Simulation summary

1. beta-Si3N4 in P63/m, Er on Si's site: HSE06 (remark: this charge state isn't settled) Er–N nearest-neighbour bond length for charge +1 2.19 Å, off-centre displacement of the Er atom at charge +1 2.10 Å, Er–N nearest-neighbour bond length for charge 0 2.18 Å, off-centre displacement of the Er atom at charge 0 2.10 Å, Er–N nearest-neighbour bond length for charge -1 2.09 Å, off-centre displacement of the Er atom at charge -1 0.18 Å